{"compound": "tetragonal Nb₄Rh₅Zn", "space_group": "P4/mmm, No. 123", "method": "r2SCAN", "C_abs/V of a small sphere in water (400–700 nm) [μm²/μm³]": 11, "C_abs/V of a small sphere in water (700–1350 nm) [μm²/μm³]": 4.8}
{"compound": "monoclinic Ti₃TaMn", "space_group": "C2/m, No. 12", "method": "r2SCAN", "46 component of the elastic stiffness tensor in Voigt notation [GPa]": -0.2}
{"compound": "orthorhombic TiMn₆Al₆", "space_group": "Imm2, No. 44", "method": "r2SCAN", "normalized volume derivative of the magnetic moment, (V/M)(dM/dV)": 1.28, "bulk modulus [GPa]": 95.1}
{"compound": "triclinic W₃TeO₁₂", "space_group": "P1, No. 1", "method": "r²SCAN shifted to the HSE06 gap", "index of refraction at 29° to the b-axis for a wavelength of 589 nm": 2.32, "refractive index (589 nm, 34° from c)": 2.35, "refractive index at 589 nm for light polarized at 14° to a": 2.37}
{"compound": "cubic Cs₄RbU₃O₁₂", "space_group": "Im3̄m, No. 229", "method": "r2SCAN", "shortest U–O bond length [Å]": 1.86, "shortest Rb–O bond length [Å]": 2.67, "shortest Cs–O bond length [Å]": 3.20}
{"compound": "Ca8Mn5Ti3O23", "space_group": "Pmm2", "method": "HSE06", "calculated single-spin-channel band gap [eV]": 3.37}
{"compound": "monoclinic C₈H₁₂N₂O₃", "space_group": "P2₁, No. 4", "method": "r²SCAN+rVV10 shifted to the HSE06 gap", "threshold energy for direct absorption of 1 per micrometer [eV]": 6.17, "calculated blueshift of the absorption onset from the bandgap [eV]": 0.07, "threshold energy for direct absorption of 10 per micrometer [eV]": 6.31, "α at 589 nm (direct transitions only) [per μm]": 0.00, "η_max of an ideal 0.5 μm thick solar cell (direct transitions only) [%]": 0.0}
{"compound": "Nb2In5", "space_group": "P4/mbm", "method": "r2SCAN", "bulk modulus B_0 [GPa]": 100}